crystal	system	theory	remark	result
V_O near the a-HfO2/a-In2O3 interface	2.4 Å into the a-In2O3 from interface 1	TASK	one site in one model; shallow levels aren't counted; a lower structure may be missing	equilibrium charge state over the entire bandgap of amorphous In2O3 2 e
hydroxyl-covered MgO(111) bearing 13.1 bridge-bonded OH per nm²	adsorbed product of the step O-H* + MoO2Cl2 → O-MoO2Cl* + HCl, θ = 1.09 nm⁻²	r²SCAN on r²SCAN+rVV10 geometries	the product may have lower forms	change in vacuum level on adsorption (after minus before) 2.86 eV
m-ZrO2	S_O, 3-fold Zr-coordinated O site, mean distance 2.09 Å, total magnetic moment 0 μB for q = 0 and 1 μB for q = -1	HISS	the host also self-traps holes; such values missed their lab check	vertical emission energy for radiative hole capture at charge state -1 4.93 eV
amorphous InGaZnO4 cooled from the melt at 3 K/ps	O atom (neighbours Ga at 1.82 Å (which has 4 O), Ga at 1.88 Å (4 O), In at 2.22 Å (6 O); 1.54 Å from the defect) at an O vacancy holding one H (charge +1; as H on metal; the missing O was bonded to 2 Ga and 1 Zn; nearest metals Ga at 1.8 Å, Ga at 2.0 Å, Zn at 2.7 Å, Zn at 2.9 Å and Zn at 3.2 Å)	LAK on r²SCAN geometries	such values missed their lab check; a learned potential made the glass	¹⁷O quadrupolar coupling constant C_Q 3.33 MHz; asymmetry ηQ of the quadrupole coupling tensor 0.45
gas-phase reaction CH3CH(OH)CH2NCH2 → CH3C(CH2)OH + CH2NH	-	ωB97M-V//PBE0-D3(BJ)	not checked against measurements	298 K enthalpy of reaction 62.7 kJ/mol
gas-phase dissociation Ga(dmae) → Ga + dmae	dmae: 2-dimethylaminoethoxo	r²SCAN-D4//ωB97X-D3(BJ)	not checked against measurements	bond dissociation energy (BDE) at 0 K 4.16 eV
gas-phase reaction HfCl4(C2H4) → HfCl4 + C2H4	-	ωB97M-V//PBE0-D3(BJ)	not checked against measurements	BDE at 298 K 19.0 kJ/mol; free energy change ΔG for the reaction at 298 K, 1 bar -18 kJ/mol; free energy change ΔG for the reaction at 500 K, 1 bar -45 kJ/mol; free energy change ΔG for the reaction at 700 K, 1 bar -71 kJ/mol
vacancy of oxygen at the 180-degree domain wall on (010) in polar orthorhombic (Pca21) Hf0.5Zr0.5O2	with the tetragonal pattern reversed and the polar layers in register, which is locally Pbca, cations ordered in planes that alternate along c, charge +1, defect at (0.25, 0.75, 0.25) of the non-polar parent's cell, 3-fold O site, one defect per 53 Å² of wall	HSE06 on r²SCAN+rVV10 geometries	not checked against measurements; an electronic state is unsure; uncorrected for its images' field, which can attract the wall	defect–domain-wall binding energy (positive = attractive) 0.001 eV; unsigned energy difference of the defect between the two domains 0.001 eV
amorphous multicomponent oxide with In, Ga and Zn cations in a mole ratio of 4:1:1	O atom (bonded to 3 In; 3.54 Å from the defect) at an O vacancy holding one H (charge +1; as H on metal; the missing O was bonded to 4 In; nearest metals In at 2.0 Å, In at 2.3 Å, In at 2.6 Å, In at 2.6 Å and In at 3.5 Å)	HSE06 on r²SCAN geometries	such values missed their lab check; a learned potential made the glass	¹⁷O quadrupolar coupling constant C_Q 3.44 MHz
amorphous Al2O3 with 7.2 OH per nm²	reaction MoCl5 → MoCl4* + Cl* at a full inhibitor layer of trichloro(propyl)silane (bound by Si(nPr)Cl3 + H* → SiC3H7Cl2* + HCl; 2.7 per nm²), less one molecule per cell,, 1.11 nm² cell, gas at 10 Pa	transition-state theory on rev-vdW-DF2//r²SCAN+rVV10	not checked against measurements; one patch of a glass that a learned potential made; the slab has a lower form; with estimated vibrations	log10 of the surface reaction rate constant relative to the adsorbed state, k in s⁻¹, T = 400 °C 2.4
reaction 2/3 Ru3(CO)12(g) + 9 SiH2Cl2(g) → Ru2Si3(s) + 6 SiHCl3(g) + 8 CO(g) + 6 H2(g)	-	RPBE//rev-vdW-DF2	this method missed its lab check, putting depositions too far uphill	electronic energy of reaction 2.48 eV; ΔrG at 200 °C, pi = 1 bar for every gas -4.33 eV; ΔrG at 300 °C, pi = 1 bar for every gas -5.59 eV; ΔrG at 400 °C, pi = 1 bar for every gas -6.86 eV
gas-phase EI fragmentation WCl2 + e⁻ → [WCl]⁺ + Cl + 2e⁻	-	ωB97M-V//ωB97X-D3(BJ)	not checked against measurements; a ground state's spin is unsure	thermochemical threshold at 0 K 12.46 eV
gas-phase elimination of atomic hydrogen from CH2FCHF2⁺ yielding CH2FCF2⁺	parent molecule: 1,1,2-trifluoroethane	ωB97M-V//ωB97X-D3(BJ)	not checked against measurements	reaction energy for dissociation at 0 K 1.12 eV
a free-standing (100) film of 6 cation layers cut from rutile (P42/mnm) TiO2	at -2% biaxial strain, bare	HSE06 on r²SCAN+rVV10 geometries	not checked against measurements; the k-mesh can miss a band edge	VBM depth below the mean vacuum level of the two faces 8.82 eV; mean of the top- and bottom-surface EAs 4.99 eV; theoretical band-gap energy (counting any surface states) 3.84 eV
gas-phase ion-pair formation e⁻ + SnMeCl → SnMe⁺ + Cl⁻ + e⁻	-	r²SCAN-D4//ωB97X-D3(BJ)	not checked against measurements	thermochemical threshold at 0 K 7.32 eV
the gas-phase dissociation SiH3(OAc)⁺ (in loosely held pieces) → SiH3 + OAc⁺ (rearranged)	-	ωB97M-V//ωB97X-D3(BJ)	not checked against measurements	reaction energy for dissociation at 0 K 2.70 eV
gas-phase reaction GaCl2(NHEt) → GaCl2 + NHEt	-	PBE0-D3(BJ)	not checked against measurements	BDE at 298 K 319.8 kJ/mol; reaction entropy at 298 K and 1 bar 174 J/(mol K)
gas-phase reaction Sb(OMe)3 + NH3 → Sb(NH2)(OMe)2 + MeOH	-	CCSD(T)//PBE0-D3(BJ)	not checked against measurements	molar enthalpy of reaction, Δ_rH_m, at 298 K 31.3 kJ/mol
exchange reaction SiBr4(g) + Zn(C2H5)2(g) → SiBr3CH2CH3(g) + Zn(C2H5)Br(g)	-	ωB97M-V//ωB97X-D3(BJ)	not checked against measurements	H(products) − H(reactants) at 298 K -126.5 kJ/mol; ΔG_rxn (100 °C, 1 bar) -130.1 kJ/mol; ΔG_rxn (200 °C, 1 bar) -131.2 kJ/mol; ΔG_rxn (300 °C, 1 bar) -132.3 kJ/mol; ΔG_rxn (400 °C, 1 bar) -133.4 kJ/mol
SiF3I adsorbed on Si-terminated tetragonal WSi2(112)	-	rev-vdW-DF2	this method missed its lab check on binding energies	free energy of adsorption with harmonic vibrational contributions at 200 °C and 10 Pa 0.85 eV; free energy of adsorption with harmonic vibrational contributions at 300 °C and 10 Pa 1.09 eV; free energy of adsorption with harmonic vibrational contributions at 400 °C and 10 Pa 1.33 eV
surface dissociation step AlHI* + * → AlH* + I* on Al/Rh-terminated RhAl(110)	-	harmonic transition-state theory on rev-vdW-DF2	this method missed its lab check on barriers	log10 of the reverse rate coefficient in s⁻¹ per surface site at 300 °C, for unit coverages of the reacting species 6.9
(0001) facet of Ti5Si3, Si/Ti-terminated, with adsorbed NH	in-plane cell area 1.44 nm²	r²SCAN+rVV10//rev-vdW-DF2	not checked against measurements; run without spin, with rev-vdW-DF2's change with spin added; the program warned about an electronic state	adlayer formation energy per adsorbate at 0.7/nm², with gaseous NH3 and H2 as reference states -2.10 eV; adlayer formation energy per adsorbate at 2.8/nm², with gaseous NH3 and H2 as reference states -1.68 eV
gas-phase dissociative electron attachment e⁻ + Co(EtCp)H → Co(EtCp) + H⁻	-	B2GP-PLYP-D3(BJ)//ωB97X-D3(BJ)	not checked against measurements	thermochemical threshold at 0 K 2.15 eV
P2O5-SiO2 glass with an atomic ratio Si:P of 8:1 (model composition Si32P4O74)	reaction P=O + NH3 → P(NH2)-OH of one molecule with one P=O bond, averaged over 3 representative bonds	r²SCAN+rVV10	barely checked against measurements; the glass is a bond-switching model; probably about 0.2 eV too low, to judge by coupled cluster on molecules; at some sites it includes the molecule's move from another atom, where it may react more easily	Ea (from the molecule's lowest state next to the bond) 1.84 eV